First-principles data

PBEsol+SOC run on PdNi2Zn (P4/mmm), on the lattice of PdNi2Al finished: net magnetic moment μ = 0.27 μ_B/atom
DFT (r2SCAN) run on ordered FeCo2Al0.5In0.5 (P4/nmm) finished: net magnetic moment μ = 1.30 μ_B/atom
DFT-LDA run on IrCo3Pt (R3m) finished: net magnetic moment μ = 1.04 μ_B/atom
DFT-LDA run on Sr8Ir4CoCu3 (R3m) finished: net magnetic moment μ = 0.08 μ_B/atom
DFT (PBEsol) run on Rh2VAl (Fm-3m) finished: net magnetic moment μ = 0.40 μ_B/atom
LDA (VWN) run on NpP (P-6m2) finished: net magnetic moment μ = 1.90 μ_B/atom
BEEF-vdW run on Fe2Co7Pt3 (Cm), on the lattice of Fe2Co7Ni3 finished: net magnetic moment μ = 1.40 μ_B/atom
B3LYP run on HCoOCl (P6_3mc), spins up-down-up-down finished: net magnetic moment μ = 0.00 μ_B/atom
WC run on ScIrCoGe (F-43m) finished: net magnetic moment μ = 0.25 μ_B/atom
DFT (PBEsol) run on FeSi-type CrGe, -3% biaxial strain in the (001) plane, other dimensions held finished: net magnetic moment μ = 0.26 μ_B/atom
DFT-LDA run on Ag2FeSnS4 (Fmm2) finished: net magnetic moment μ = 0.00 μ_B/atom
TM run on MnFeCoPt (I-4m2) (remark: not the ground state) finished: net magnetic moment μ = 1.18 μ_B/atom
DFT (PBEsol) run on Lu2IrCo (P4/mmm) finished: net magnetic moment μ = 0.09 μ_B/atom
DFT (r2SCAN) run on Mn4Fe4Co (I4/mmm) finished: net magnetic moment μ = 1.87 μ_B/atom
optPBE-vdW run on Rb2MnBr4 (Fmmm), +2% uniaxial strain along [001], other dimensions held finished: net magnetic moment μ = 0.00 μ_B/atom
DFT (r2SCAN) run on Cr4FeAl5 (P4/mmm) finished: net magnetic moment μ = 1.33 μ_B/atom
LDA+U run on MnGeS3 (Cmcm) finished: net magnetic moment μ = 0.82 μ_B/atom
DFT (PBEsol) run on Ta4Co7Ag (R-3m), -2% uniaxial strain along [1-100] finished: net magnetic moment μ = 0.04 μ_B/atom
DFT-LDA run on Co4Si (I4/m), spins parallel finished: net magnetic moment μ = 0.81 μ_B/atom
AM05 run on Fe2Pd3Ni3 (Pm), +1.5% biaxial strain in the (001) plane finished: net magnetic moment μ = 1.05 μ_B/atom
HSEsol run on ZrScTi2V2Ru2 (P-4m2) finished: net magnetic moment μ = 0.00 μ_B/atom
AM05+SOC run on Ba2MnNbO6 (Fm-3m), spins alternating (001) planes finished: net magnetic moment μ = 0.00 μ_B/atom
DFT (r2SCAN) run on Co3PtCu (R3m), at 5 GPa finished: net magnetic moment μ = 1.14 μ_B/atom
AM05+SOC run on FeGe2 (I4/mcm), +1.5% shear strain between [110] and [001] finished: net magnetic moment μ = 0.36 μ_B/atom
DFT-LDA run on Cu2YMnSe4 (I-42m) finished: net magnetic moment μ = 0.50 μ_B/atom
hybrid DFT (HSE06) run on MnCo2Fe9 (P4/mmm) (remark: doubtful: the cell isn't fully relaxed) finished: net magnetic moment μ = 2.90 μ_B/atom
DFT-LDA run on Nb2CrMn3Ni6 (C2/m), on the lattice of Nb2CrMn3Ru6 finished: net magnetic moment μ = 1.15 μ_B/atom
DFT (r2SCAN) run on DyFe3B2 (P6/mmm) finished: net magnetic moment μ = 1.65 μ_B/atom
PBEsol0 run on Ba3IrO6 (C2/m) finished: net magnetic moment μ = 0.30 μ_B/atom
r2SCAN+rVV10 run on MnAsS4 (C2/m), spins parallel finished: net magnetic moment μ = 0.38 μ_B/atom
DFT (PBEsol) run on FePbSi (Ima2) (remark: not the ground state) finished: net magnetic moment μ = 0.42 μ_B/atom
DFT (PBEsol) run on NbRh2Fe (P4/mmm) finished: net magnetic moment μ = 0.78 μ_B/atom